Computed values

Pr4NS3Cl3 (P63mc), (21-30) surface, ending in Cl (out of SCl) over SCl (out of PrNSCl), half a plane of Pr, half a plane of Pr, SCl, half a plane of Pr, PrN (out of PrNSCl), S (out of SCl) and SCl, from the bulk band edges
functional: DFT-HSE06
remark: 4f levels left out
electron affinity: 2.42 eV

dolomite-type BaTi(BO3)2 (R-3), F on O's site
functional: DFT-HSE06
remark: further charges may be stable; The perfect crystal gains by a distortion that a defect or a carrier set off in another calculation, so it is probably unstable at 0 K, and these numbers are for the undistorted form
transition level above valence band (+1/0): 3.50 eV
transition level below conduction band (+1/0): 0.73 eV

Ni₃In₂Se₂ shandite, In–Ni antisite pair, charge: 0
functional: DFT-r2SCAN
remark: ends as another defect, in which an exchanged atom lies far from the site that it was given
energy to exchange two nearby atoms: 2.95 eV

Bi₃Ga₅O₁₂ (Ia3̄d), Gaᵢ defect
functional: DFT-HSE06
transition level above valence band (+3/+1): 3.00 eV
transition level below conduction band (+3/+1): 1.40 eV